1. ordered In0.5Ga0.5As0.5Sb0.5 [P21/m, #11]: r²SCAN lowest optical phonon at the zone centre (negative if imaginary) 22.41 cm⁻¹
2. B4NP3 [Imm2, #44], biaxially strained by +3% in the (010) plane: LDA lowest optical phonon at the zone centre (negative if imaginary) 84.76 cm⁻¹
3. Al5P2As2N [R3m]: PET-OMat-S (machine-learned potential) lowest optical phonon at the zone centre (negative if imaginary) 53.05 cm⁻¹
4. Ta3Ir [Pm-3n]: BEEF-vdW lowest optical phonon at the zone centre (negative if imaginary) 91.78 cm⁻¹
5. Pb6S3SeTe2 [C2/m, #12]: HSE06 lowest optical phonon at the zone centre (negative if imaginary) -35.04 cm⁻¹
6. Hf2MoZr [P4/mmm, #123]: PET-OMat-S (machine-learned potential) lowest optical phonon at the zone centre (negative if imaginary) 66.77 cm⁻¹
7. CaAgZn2 [R-3m]: PET-OMat-S (machine-learned potential) lowest optical phonon at the zone centre (negative if imaginary) 43.57 cm⁻¹
8. AlCaNi3Zn [P2/m, #10]: HISS lowest optical phonon at the zone centre (negative if imaginary) 105.6 cm⁻¹
9. Hf2N3Na [P-3m1, #164], biaxially strained by -0.5% in the (0001) plane: r²SCAN lowest optical phonon at the zone centre (negative if imaginary) 69.82 cm⁻¹
10. KLiSe [P4/nmm], at 4.5 GPa: PBEsol lowest optical phonon at the zone centre (negative if imaginary) 97.90 cm⁻¹, mean lattice thermal conductivity at 300 K 7.357 W/(m K), lattice thermal conductivity across the c axis at 300 K 8.760 W/(m K), lattice thermal conductivity along the c axis at 300 K 4.551 W/(m K), mean lattice thermal conductivity at 300 K with a single isotope of each element 8.047 W/(m K)
11. Sn5SSe4 [I4/mmm]: r²SCAN lowest optical phonon at the zone centre (negative if imaginary) -90.11 cm⁻¹
12. ordered In0.5Ga0.5P0.25As0.75 [R3m, #160]: PBEsol lowest optical phonon at the zone centre (negative if imaginary) 37.37 cm⁻¹
13. Co2Mg6Ni3Rh [Immm, #71], biaxially strained by +2% in the (001) plane: PET-MAD-S 1.6 (machine-learned potential) lowest optical phonon at the zone centre (negative if imaginary) 62.67 cm⁻¹
14. 3R-MoSe2, uniaxially strained by -1% along [11-20]: GFN1-xTB (tight binding) (remark: doubtful: it relaxed to a cell whose proportions differ from the given one's by over 8%) lowest optical phonon at the zone centre (negative if imaginary) 131.0 cm⁻¹
15. AlAu2Y [Fm-3m, #225], lattice parameters set to YAu2In values: PBEsol lowest optical phonon at the zone centre (negative if imaginary) 53.30 cm⁻¹
16. Ba3In2As3P [C2], at 3 GPa: r²SCAN lowest optical phonon at the zone centre (negative if imaginary) 45.03 cm⁻¹
17. CGa2Mo2 [P63/mmc, #194]: PET-OMAD-S (machine-learned potential) lowest optical phonon at the zone centre (negative if imaginary) 19.86 cm⁻¹
18. cotunnite HfO2: HSE06 lowest optical phonon at the zone centre (negative if imaginary) 81.27 cm⁻¹
19. AlAu2Pd2 [I4/mmm, #139]: PET-OMAD-S (machine-learned potential) lowest optical phonon at the zone centre (negative if imaginary) 73.39 cm⁻¹
20. Ba3SrAg4Te6 [Cm]: PET-OMAD-S (machine-learned potential) lowest optical phonon at the zone centre (negative if imaginary) 32.35 cm⁻¹
21. CuScSe3Zn [Cm, #8]: PET-OMat-S+D3(BJ) (machine-learned potential) lowest optical phonon at the zone centre (negative if imaginary) 33.52 cm⁻¹
22. P4V [C2/c, #15]: HISS lowest optical phonon at the zone centre (negative if imaginary) -125.6 cm⁻¹
23. CdHg5S4Te2 [P3m1, #156], uniaxially strained by +3% along [11-20]: SOGGA lowest optical phonon at the zone centre (negative if imaginary) 14.16 cm⁻¹
24. W2SiGe [Pmmm]: PBEsol lowest optical phonon at the zone centre (negative if imaginary) -122.5 cm⁻¹